## Ta(110)/Cu(111) bcc/fcc interface, energetically best of 3 small realizations, bottom/top, coincidence cell of 10:14 surface cells, strained by ≤ 1.6%, close-packed directions 9° apart, ≈25% of atoms swapped at random between the two planes in contact
r²SCAN results
remark: the mixing is imposed, and needn't be stable
lower tantalum net Bader charge per unit area: 7.5 e/nm²
Q<sub>Bader</sub>/A of the upper Cu: -7.5 e/nm²

## the bcc Ta(110) / L12 Al3Sc(111) junction, listed from the bottom up, matched at 23:6 surface cells, strained by up to 1.9%, each crystal's close-packed rows turned from the last one's by 9°
r²SCAN results
remark: an idealized interface
lower tantalum net Bader charge per unit area: -1.0 e/nm²
net Bader charge per unit area on the top Al<sub>3</sub>Sc: 1.0 e/nm²